formula & symmetry & theory & calculated band gap [eV] \\
\hline
WCuIrRh & F222 & DFT-HSE06 & 0.00 \\